Simulation summary

Compound; Space group; System; Method; Remark; Result
K2SeBr6 (potassium hexabromoselenate(IV)); Fm-3m; uniaxial strain ∥ [111]: -1%; GLLB-SC; doubtful; hole conductivity effective mass (directional harmonic mean) 1.862 m0
ordered Zr0.25Ti0.75O2; C222; -; PW91; doubtful; hole conductivity effective mass (directional harmonic mean) 2.584 m0
ordered W0.75Mo0.25SSe; Cm; biaxial ε_∥ = +0.8%, (100) plane; PBE+D3(BJ); -; "hole conductivity effective mass (directional harmonic mean) 0.742 m0; E_strained − E_unstrained 1.787 meV atom⁻¹; mean in-plane stress σ_∥ (positive = tensile) 2.012 GPa"
ScHO2; Cmc21; under an applied pressure of 6 GPa; rev-vdW-DF2; doubtful; hole conductivity effective mass (directional harmonic mean) 1.056 m0